DFT results

With BEEF-vdW, we obtain for a (112̄0)-oriented film of HfAgZn (about 9 Å thick) a D(E) averaged from about 0.2 eV below to about 0.2 eV above EF of 0.999 states/eV per atom.

Calculations on the (110) surface of MgZrCo2 (Fm-3m) (8.6 Å film) with LDA yield a D(E) averaged from about 0.2 eV below to about 0.2 eV above EF of 0.737 states/eV per atom.

Calculations on the (110) surface of YAg2Al (Fm-3m) (11.9 Å film) with PBEsol yield a D(E) averaged from about 0.2 eV below to about 0.2 eV above EF of 0.497 states/eV per atom.

With r2SCAN, we obtain for the orthorhombic Hf₃CoGe₂ (100) surface (Pnma) (10.5 Å film) a D(E) averaged from about 0.2 eV below to about 0.2 eV above EF of 0.633 states/eV per atom.

Calculations on the orthorhombic Sn₃Si₆C (100) surface (Imm2) (7.8 Å film) with r2SCAN yield a D(E) averaged from about 0.2 eV below to about 0.2 eV above EF of 0.166 states/eV per atom.

With r2SCAN, we obtain for the hexagonal ZrCu₃ (101̄0) surface (P6₃/mmc) (9.7 Å film) a D(E) averaged from about 0.2 eV below to about 0.2 eV above EF of 0.521 states/eV per atom.

With PBEsol, we obtain for the (100) surface of CaRh2Al2 (P4/mbm) (7.4 Å film) a D(E) averaged from about 0.2 eV below to about 0.2 eV above EF of 0.465 states/eV per atom.

With HSE06, we obtain for the (001) surface of FePt3Ga (C2/c) (4.4 Å film) a D(E) averaged from about 0.2 eV below to about 0.2 eV above EF of 0.274 states/eV per atom, a spin polarization near the Fermi level of -7.30 % and a maximum atom-resolved spin moment of 3.751 Bohr magnetons.

With PBEsol, we obtain for the orthorhombic La₂Ni₂Ga (110) surface (Cmmm) (11.3 Å film) a D(E) averaged from about 0.2 eV below to about 0.2 eV above EF of 0.800 states/eV per atom.

Calculations on a two-dimensional structure of orthorhombic tantalum diselenide (Cmce) (3 layers) with rVV10 yield a D(E) averaged from about 0.2 eV below to about 0.2 eV above EF of 0.847 states/eV per atom.

Calculations on the (001) surface of ZrAuGa (Pnma) (11.8 Å film) with HSE06 yield a D(E) averaged from about 0.2 eV below to about 0.2 eV above EF of 0.630 states/eV per atom.

Calculations on the (110) surface of AuCu4 (I4/m) (8.3 Å film) with r2SCAN+SOC (remark: doubtful) yield a D(E) averaged from about 0.2 eV below to about 0.2 eV above EF of 0.335 states/eV per atom.

Calculations on the triclinic Ag₅In₄ (010) surface (P1̄) (9.1 Å film) with r2SCAN+D3(BJ) yield a D(E) averaged from about 0.2 eV below to about 0.2 eV above EF of 0.347 states/eV per atom.

With r2SCAN+D3(BJ), we obtain for Nb4AlC2As (P-6m2) a D(E) averaged from about 0.2 eV below to about 0.2 eV above EF of 0.353 states/eV per atom.

Calculations on the tetragonal ZrPdAg (110) surface (I4mm) (12.3 Å film) with rev-vdW-DF2 yield a D(E) averaged from about 0.2 eV below to about 0.2 eV above EF of 0.635 states/eV per atom.

With r2SCAN, we obtain for tetragonal rubidium copper trichloride (I4/mcm) a D(E) averaged from about 0.2 eV below to about 0.2 eV above EF of 0.190 states/eV per atom.

With r2SCAN, we obtain for the (101) surface of Ru3ZnSi2 (P4/mmm) (11.1 Å film) (remark: doubtful) a D(E) averaged from about 0.2 eV below to about 0.2 eV above EF of 0.597 states/eV per atom.

Calculations on LaFeSi2 (Cmcm) with r2SCAN+rVV10 yield a D(E) averaged from about 0.2 eV below to about 0.2 eV above EF of 0.503 states/eV per atom.

Calculations on the tetragonal FeCoGa (100) surface (I4mm) (4.3 Å film) with BEEF-vdW yield a D(E) averaged from about 0.2 eV below to about 0.2 eV above EF of 0.901 states/eV per atom, a spin polarization near the Fermi level of -53.13 % and a maximum atom-resolved spin moment of 2.735 Bohr magnetons.

With HSE06, we obtain for the tetragonal PdTl₂ (101) surface (I4/mcm) (8.7 Å film) a D(E) averaged from about 0.2 eV below to about 0.2 eV above EF of 0.444 states/eV per atom.

Calculations on the tetragonal RhCu₂In (100) surface (I4̄m2) (3.9 Å film) with r2SCAN yield a D(E) averaged from about 0.2 eV below to about 0.2 eV above EF of 0.521 states/eV per atom.

With PBEsol, we obtain for the tetragonal RhPt₅Pd₄ (110) surface (P4/mmm) (3.9 Å film) a D(E) averaged from about 0.2 eV below to about 0.2 eV above EF of 1.686 states/eV per atom.

Calculations on monoclinic ordered Zr₀.₅Ti₀.₅MoC₂ (C2/m) with PBEsol yield a D(E) averaged from about 0.2 eV below to about 0.2 eV above EF of 0.337 states/eV per atom.

Calculations on the orthorhombic Y₂InN (001) surface (Cmcm) (9.6 Å film) with HSE06 yield a D(E) averaged from about 0.2 eV below to about 0.2 eV above EF of 0.439 states/eV per atom.

With PBEsol, we obtain for orthorhombic Ag₅Cu₄ (Fmm2) a D(E) averaged from about 0.2 eV below to about 0.2 eV above EF of 0.267 states/eV per atom.

Calculations on monoclinic Si₃CSn₂ (Cm) with r2SCAN+SOC yield a D(E) averaged from about 0.2 eV below to about 0.2 eV above EF of 0.048 states/eV per atom.

With HSE06, we obtain for the tetragonal V₅CoPt₄ (110) surface (P4/mmm) (3.8 Å film) a D(E) averaged from about 0.2 eV below to about 0.2 eV above EF of 0.775 states/eV per atom.

With HISS, we obtain for tetragonal MgPt₂In (I4/mmm) a D(E) averaged from about 0.2 eV below to about 0.2 eV above EF of 0.180 states/eV per atom and an average electron speed at the Fermi level of 13.39 10⁵ m/s.

Calculations on a two-dimensional structure of orthorhombic ScSe₅ (Cmcm) (1 layer) with LDA (remark: doubtful) yield a D(E) averaged from about 0.2 eV below to about 0.2 eV above EF of 0.348 states/eV per atom.

Calculations on the trigonal PdNi₃In₆ (112̄0) surface (P3m1) (6.6 Å film) with PBEsol (remark: doubtful) yield a D(E) averaged from about 0.2 eV below to about 0.2 eV above EF of 0.493 states/eV per atom.

Calculations on tetragonal Ta₅Fe (P4/mmm) with PBEsol yield a D(E) averaged from about 0.2 eV below to about 0.2 eV above EF of 0.831 states/eV per atom, a spin polarization near the Fermi level of 5.64 % and a maximum atom-resolved spin moment of 0.805 Bohr magnetons.

Calculations on a (010)-oriented film of Sc₆Zn₅Sn (about 7 Å thick ({110} on the underlying cubic axes), with Zr for the outermost Sc) with HSE06 yield a D(E) averaged from about 0.2 eV below to about 0.2 eV above EF of 0.739 states/eV per atom.